1. Ni2Ge (P63/mmc), Cr substituting for Ge, 25% Cr: vdW-DF-cx electronic DOS in a window of about ±0.4 eV centered on the Fermi energy 0.836 states/eV per atom, spin polarisation in the vicinity of the Fermi level 17.59 %, total spin magnetic moment of the cell 2.905 μ_B, highest spin magnetic moment among all atomic sites 2.305 μ_B